## α-cristobalite SiO$_2$(101) surface with 4.9 single silanol groups per nm², band of the bend of OH bonded to Hf and Si (mixed with the Si-O stretch of OH bonded to Si; bend of OH bonded to Si; the higher in wavenumber of 2 such; 2 modes per cell) at the reacting site before the step Hf-O-H* + AlMe3 → Hf-O-AlMe2* + CH4 (earlier: HfCl4 binds at O-H and loses Cl as HCl, then H2O replaces the grafted group's Cl with OH, releasing HCl (three times)), 1.6 nm² cell
DFT-PBEsol results
remark: not checked against measurements
infrared band strength per cell for out-of-plane polarisation: 260 km/mol